Calculated properties

When MnLi2N2 in P-3m1, no. 164 is calculated with optB86b-vdW+U, the largest spin moment on one atom is 3.291 μB.
When an ultrathin sheet of CoCl2 (uniaxial ε = +2% along the shortest lattice translation) is calculated with LDA (VWN)+U, the largest spin moment on one atom is 2.664 μB.
When V5Ba5O14 in P-3m1, no. 164 is calculated with r2SCAN, the largest spin moment on one atom is 2.220 μB.
When FeOF in Pmn21, no. 31 (biaxial ε∥ = -3.6%, (001) plane) is calculated with PBEsol, the largest spin moment on one atom is 3.489 μB and the mean in-plane stress, positive in tension is -5.998 GPa. In the lab, unstrained FeOF (P42/mnm) shows an ordered moment of 4.8 μB (for Fe, 4.2 K).
When CoCd4O5 in C2/m, no. 12 is calculated with PBE+U, the largest spin moment on one atom is 2.720 μB.
We ran PBE+U on FeCs2P2O7 in Cc, no. 9 and found that its largest spin moment on one atom is 3.740 μB.
We ran TPSS on perovskite MnRbF3 and found that its largest spin moment on one atom is 4.488 μB.
We ran PBE on CoVTa in Amm2, no. 38 and found that its largest spin moment on one atom is 0.000 μB.
We ran PW91 on MnNi6O8 in R-3m, no. 166 and found that its largest spin moment on one atom is 2.610 μB.
When Fe2Rh3Ge3 in Pbam is calculated with PBE, the largest spin moment on one atom is 1.820 μB.
When an ultrathin sheet of NiSnBr4 (at the lattice parameters of CoNiBr4) is calculated with vdW-DF-cx, the largest spin moment on one atom is 1.288 μB.
When an ultrathin sheet of VOBrI (at the lattice parameters of NbOBrI) is calculated with PBE, the largest spin moment on one atom is 1.044 μB.